Simulation summary

Within PET-OMat-S (machine-learned potential), ordered Ba0.2Ca0.8Te in C2/m, No. 12 is found to have a lowest optical phonon at the zone centre (negative if imaginary) of 51.25 cm⁻¹.
The (11-20) facet of Zr4GeC2As in P-6m2, No. 187 (8.4 Å film) was studied in r²SCAN+D3(BJ), where its surface energy equals 2.27 J/m2.
Within r2SCAN, Ba2Cu2BiS5 in C2/m, No. 12 is found to have a density of states within about 0.2 eV of the Fermi level of 0.500 states/eV per atom.
A Te_As center (site 3 of 3) in Al6As5Sb in P-4m2, No. 115 (1 in 20) was studied in LDA (remark: doubtful: it includes the strain energy of another functional's geometry), where its substitution energy equals 1.12 eV.
Within r²SCAN+SOC, the (101) facet of ordered Ta0.8Nb0.2W in P4/mmm, No. 123 (9.4 Å film) is found to have a density of states within about 0.2 eV of the Fermi level of 0.756 states/eV per atom.
The (110) surface of Ca4Au5In in P4/mmm (7.6 Å film) was studied in HISS, where its density of states within about 0.2 eV of the Fermi level equals 0.449 states/eV per atom.
Pb2AsI in R3m was studied in r²SCAN+SOC, where its density of states within about 0.4 eV of the Fermi level equals 0.112 states/eV per atom.
Within HSE06, a V_Si⁰ center in ordered LaAgSi0.5Sn0.5 in P3m1, No. 156 (24-atom cell, from the pure elements) (remark: doubtful: it includes the strain energy of another functional's geometry) is found to have a defect formation energy of 2.42 eV.